| crystal | space group | functional | remark | Wiedemann–Franz estimate of κ$_{e}$ at room temperature [W/m·K] | bulk-to-shear modulus ratio | v$_{l}$ [km/s] | shear wave velocity [km/s] | average sound velocity [km/s] | θ$_{Debye}$ [K] | minimum lattice thermal conductivity κ$_{min}$ [W/m·K] |
|---|---|---|---|---|---|---|---|---|---|---|
| Ca$_{2}$PdAu | No. 225 | DFT-r2SCAN | metallic, and in good metals electrons carry most of the heat | 59 | 2.38 | 3.54 | 1.84 | 2.06 | 217 | 0.50 |
| Sc3Rh2In3 | P-62m | DFT-r2SCAN | metallic, and in good metals electrons carry most of the heat | 28 | 2.36 | 4.66 | 2.43 | 2.71 | 299 | 0.72 |